Calculated properties

| formula | space group | theory | E<sub>form</sub> [eV per atom] |
|---|---|---|---|
| rhombohedral IrKSe<sub>2</sub> | R3m | DFT-PBEsol | -0.63 |